AsP2S6 in P-31m; RPA@r²SCAN; mixing enthalpy with respect to P-3m1 AsS2 and P-3m1 PS2 -12.41 meV atom⁻¹